Formula; System; Method; Remark; Δ(ΔBE) vs. crystalline In2O3 (mean O 1s BE minus mean In 3d BE) [eV]; Δ(ΔBE) vs. crystalline ZnO (mean O 1s BE minus mean Zn 2p BE) [eV]
amorphous In-Zn-O with In:Zn = 2:1; defect-free, quenched sample 5; LAK ΔSCF on r2SCAN geometries; "such values missed their lab check; a learned potential made the glass"; -0.10; -0.64